HSE06 predicts that a phosphorus–phosphorus defect pair (P_C–P_C) in C (space group Fd-3m) (remark: P_C–P_C(0) is lower with its parts further apart) has a net spin magnetic moment ms at defect charge 0 of 0 μ_B.